First-principles data

Crystal; System; Functional; Remark; Segregation energy at the preferred site with respect to the substitutional position in bulk Cu (negative = exothermic) [eV]
In segregant at the Σ11 (332)[1-10] STGB in fcc Cu; one solute atom per 1.20 nm²; RPBE; the same calculation in r2SCAN missed its lab check; -0.57